Compound, Symmetry, Case, Functional, Remark, Result, measured
Sr7Os4O19, C2/m, absolute temperature 600 K, r²SCAN, -, lattice thermal conductivity (a) 0.96 W/(m K); lattice thermal conductivity (b) 1.4 W/(m K); lattice thermal conductivity (c) 1.2 W/(m K), -
Zn2Sn2As3N, C2, absolute temperature 300 K, r²SCAN, -, lattice thermal conductivity 9.7 W/(m K); isotopically pure lattice thermal conductivity 9.9 W/(m K); lattice thermal conductivity in 100 nm grains 4.5 W/(m K); lattice thermal diffusivity 5.6 mm²/s; isochoric heat capacity 1.74 MJ/(m³ K); heat capacity weighted anharmonic linewidth percent of frequency 0.80, -
Ca2Bi, I4/mmm, absolute temperature 300 K, r2SCAN+rVV10, -, lattice thermal conductivity 2.9 W/(m K); isotopically pure lattice thermal conductivity 3.0 W/(m K); lattice thermal conductivity in 100 nm grains 1.9 W/(m K); lattice thermal diffusivity 2.4 mm²/s; isochoric heat capacity 1.23 MJ/(m³ K); heat capacity weighted anharmonic linewidth percent of frequency 2.2, -
CaCuF4, I4/mcm, absolute temperature 600 K, r²SCAN, -, lattice thermal conductivity (a) 2.6 W/(m K); lattice thermal conductivity (b) 2.6 W/(m K); lattice thermal conductivity (c) 2.8 W/(m K), -
nickelaustinite CaNi(AsO4)(OH), -, absolute temperature 300 K, r2SCAN+U, -, lattice thermal conductivity 3.7 W/(m K); isotopically pure lattice thermal conductivity 3.7 W/(m K); lattice thermal conductivity in 100 nm grains 2.8 W/(m K); lattice thermal diffusivity 1.4 mm²/s; isochoric heat capacity 2.62 MJ/(m³ K); heat capacity weighted anharmonic linewidth percent of frequency 2.4, -
Ca3YAs3, P213, absolute temperature 300 K, r²SCAN, -, lattice thermal conductivity 2.2 W/(m K); isotopically pure lattice thermal conductivity 2.2 W/(m K); lattice thermal conductivity in 100 nm grains 1.9 W/(m K); lattice thermal diffusivity 1.4 mm²/s; isochoric heat capacity 1.58 MJ/(m³ K); heat capacity weighted anharmonic linewidth percent of frequency 1.3, -
CaIr(BO3)2, R-3, at 300 K, r²SCAN, -, lattice thermal conductivity (a) 15 W/(m K); lattice thermal conductivity (b) 15 W/(m K); lattice thermal conductivity (c) 6.4 W/(m K), -
CsTe2O6, R-3m, absolute temperature 300 K, r²SCAN, -, lattice thermal conductivity (a) 2.6 W/(m K); lattice thermal conductivity (b) 2.6 W/(m K); lattice thermal conductivity (c) 2.5 W/(m K), -
Nd3UO6Cl3, P63/m, absolute temperature 600 K, r²SCAN, -, lattice thermal conductivity 1.0 W/(m K); isotopically pure lattice thermal conductivity 1.1 W/(m K); lattice thermal conductivity in 100 nm grains 0.98 W/(m K); lattice thermal diffusivity 0.43 mm²/s; isochoric heat capacity 2.42 MJ/(m³ K); heat capacity weighted anharmonic linewidth percent of frequency 7.5, -
monoclinic silicon pyrophosphate, P21/c, absolute temperature 600 K, r²SCAN, -, lattice thermal conductivity 4.4 W/(m K); isotopically pure lattice thermal conductivity 4.4 W/(m K); lattice thermal conductivity in 100 nm grains 3.9 W/(m K); lattice thermal diffusivity 1.4 mm²/s; isochoric heat capacity 3.08 MJ/(m³ K); heat capacity weighted anharmonic linewidth percent of frequency 2.7, -
K2ThSeS2, C2/m, at 600 K, r2SCAN+rVV10, -, lattice thermal conductivity (a) 1.0 W/(m K); lattice thermal conductivity (b) 0.89 W/(m K); lattice thermal conductivity (c) 0.63 W/(m K), -
FeTiTe, F-43m, at 600 K, r²SCAN, -, lattice thermal conductivity 12 W/(m K); isotopically pure lattice thermal conductivity 12 W/(m K); lattice thermal conductivity in 100 nm grains 8.4 W/(m K); lattice thermal diffusivity 4.9 mm²/s; isochoric heat capacity 2.43 MJ/(m³ K); heat capacity weighted anharmonic linewidth percent of frequency 0.91, -
AgMnSnSe4, Imma, absolute temperature 300 K, r²SCAN, "metallic, and in good metals electrons carry most of the heat; the lattice part leaves out scattering by electrons, so may be too high", lattice thermal conductivity 1.8 W/(m K); isotopically pure lattice thermal conductivity 1.8 W/(m K); lattice thermal conductivity in 100 nm grains 1.2 W/(m K); lattice thermal diffusivity 1.1 mm²/s; isochoric heat capacity 1.64 MJ/(m³ K); heat capacity weighted anharmonic linewidth percent of frequency 3.5, -
NaNdO2, I41/amd, absolute temperature 600 K, r²SCAN, -, lattice thermal conductivity (a) 2.9 W/(m K); lattice thermal conductivity (b) 2.9 W/(m K); lattice thermal conductivity (c) 2.6 W/(m K), -
beryllium diphosphide (BeP2), C2/c, absolute temperature 600 K, r²SCAN, -, lattice thermal conductivity 34 W/(m K); isotopically pure lattice thermal conductivity 34 W/(m K); lattice thermal conductivity in 100 nm grains 15 W/(m K); lattice thermal diffusivity 14 mm²/s; isochoric heat capacity 2.40 MJ/(m³ K); heat capacity weighted anharmonic linewidth percent of frequency 0.63, -
ordered InSe0.75S0.25, P63mc, absolute temperature 300 K, r2SCAN+rVV10, -, lattice thermal conductivity (a) 11 W/(m K); lattice thermal conductivity (b) 11 W/(m K); lattice thermal conductivity (c) 0.85 W/(m K), -
orthorhombic zinc silicon nitride, -, absolute temperature 600 K, r²SCAN, -, lattice thermal conductivity 21 W/(m K); isotopically pure lattice thermal conductivity 22 W/(m K); lattice thermal conductivity in 100 nm grains 7.3 W/(m K); lattice thermal diffusivity 6.1 mm²/s; isochoric heat capacity 3.50 MJ/(m³ K); heat capacity weighted anharmonic linewidth percent of frequency 1.6, -
Ba4Cu2O7, P21/c, absolute temperature 600 K, r²SCAN, -, lattice thermal conductivity 2.0 W/(m K); isotopically pure lattice thermal conductivity 2.0 W/(m K); lattice thermal conductivity in 100 nm grains 1.6 W/(m K); lattice thermal diffusivity 0.81 mm²/s; isochoric heat capacity 2.47 MJ/(m³ K); heat capacity weighted anharmonic linewidth percent of frequency 7.0, -
AgMgP2O7, C2, absolute temperature 300 K, r²SCAN, -, lattice thermal conductivity (a) 2.6 W/(m K); lattice thermal conductivity (b) 2.9 W/(m K); lattice thermal conductivity (c) 3.5 W/(m K), -
La3Gd5O12, I212121, absolute temperature 300 K, r²SCAN, -, lattice thermal conductivity (a) 6.6 W/(m K); lattice thermal conductivity (b) 6.4 W/(m K); lattice thermal conductivity (c) 6.7 W/(m K), -
Al2SnO4F2, Pnma, at 600 K, r²SCAN, -, lattice thermal conductivity 4.2 W/(m K); isotopically pure lattice thermal conductivity 4.2 W/(m K); lattice thermal conductivity in 100 nm grains 3.4 W/(m K); lattice thermal diffusivity 1.3 mm²/s; isochoric heat capacity 3.35 MJ/(m³ K); heat capacity weighted anharmonic linewidth percent of frequency 2.7, -
La2Hf2O5Se2, I4/mmm, absolute temperature 600 K, r²SCAN, -, lattice thermal conductivity 3.9 W/(m K); isotopically pure lattice thermal conductivity 3.9 W/(m K); lattice thermal conductivity in 100 nm grains 3.0 W/(m K); lattice thermal diffusivity 1.8 mm²/s; isochoric heat capacity 2.13 MJ/(m³ K); heat capacity weighted anharmonic linewidth percent of frequency 4.3, -
magnesite (MgCO3), R-3c, at 300 K, r²SCAN, -, lattice thermal conductivity (a) 18 W/(m K); lattice thermal conductivity (b) 18 W/(m K); lattice thermal conductivity (c) 18 W/(m K), "thermal conductivity 5.83 W/(m K) (magnesite, polycrystal, 298 K)"
Mg2Al2Se4S, P-3m1, absolute temperature 600 K, r2SCAN+rVV10, -, lattice thermal conductivity 2.6 W/(m K); isotopically pure lattice thermal conductivity 2.6 W/(m K); lattice thermal conductivity in 100 nm grains 2.1 W/(m K); lattice thermal diffusivity 1.4 mm²/s; isochoric heat capacity 1.80 MJ/(m³ K); heat capacity weighted anharmonic linewidth percent of frequency 5.3, -
half-Heusler ZrNiGe, F-43m, absolute temperature 300 K, r²SCAN, -, lattice thermal conductivity 20 W/(m K); isotopically pure lattice thermal conductivity 24 W/(m K); lattice thermal conductivity in 100 nm grains 13 W/(m K); lattice thermal diffusivity 8.8 mm²/s; isochoric heat capacity 2.29 MJ/(m³ K); heat capacity weighted anharmonic linewidth percent of frequency 0.43, -
InPSe2S2, P1, absolute temperature 300 K, r2SCAN+rVV10, -, lattice thermal conductivity 3.0 W/(m K); isotopically pure lattice thermal conductivity 3.0 W/(m K); lattice thermal conductivity in 100 nm grains 1.9 W/(m K); lattice thermal diffusivity 2.1 mm²/s; isochoric heat capacity 1.42 MJ/(m³ K); heat capacity weighted anharmonic linewidth percent of frequency 1.3, -
Ba2NbWN5, Cmc21, absolute temperature 300 K, r²SCAN, -, lattice thermal conductivity (a) 6.6 W/(m K); lattice thermal conductivity (b) 1.7 W/(m K); lattice thermal conductivity (c) 2.3 W/(m K), -
gallium(III) sulfide (Ga2S3), Cmc21, absolute temperature 300 K, r2SCAN+rVV10, -, lattice thermal conductivity 3.0 W/(m K); isotopically pure lattice thermal conductivity 3.0 W/(m K); lattice thermal conductivity in 100 nm grains 2.0 W/(m K); lattice thermal diffusivity 1.6 mm²/s; isochoric heat capacity 1.85 MJ/(m³ K); heat capacity weighted anharmonic linewidth percent of frequency 3.4, -
Ba2La4CuPtO10, Cmmm, absolute temperature 600 K, r²SCAN, -, lattice thermal conductivity 1.6 W/(m K); isotopically pure lattice thermal conductivity 1.6 W/(m K); lattice thermal conductivity in 100 nm grains 1.5 W/(m K); lattice thermal diffusivity 0.62 mm²/s; isochoric heat capacity 2.56 MJ/(m³ K); heat capacity weighted anharmonic linewidth percent of frequency 7.4, -
BaSn2O3, C2, absolute temperature 300 K, r²SCAN, -, lattice thermal conductivity 1.2 W/(m K); isotopically pure lattice thermal conductivity 1.2 W/(m K); lattice thermal conductivity in 100 nm grains 0.96 W/(m K); lattice thermal diffusivity 0.74 mm²/s; isochoric heat capacity 1.67 MJ/(m³ K); heat capacity weighted anharmonic linewidth percent of frequency 3.4, -
CrWO4, Cmmm, absolute temperature 300 K, r2SCAN+U, -, lattice thermal conductivity 40 W/(m K); isotopically pure lattice thermal conductivity 40 W/(m K); lattice thermal conductivity in 100 nm grains 21 W/(m K); lattice thermal diffusivity 14 mm²/s; isochoric heat capacity 2.80 MJ/(m³ K); heat capacity weighted anharmonic linewidth percent of frequency 0.89, -
AgZn2GaS4, I-42m, absolute temperature 300 K, r²SCAN, -, lattice thermal conductivity (a) 4.8 W/(m K); lattice thermal conductivity (b) 4.8 W/(m K); lattice thermal conductivity (c) 4.2 W/(m K), -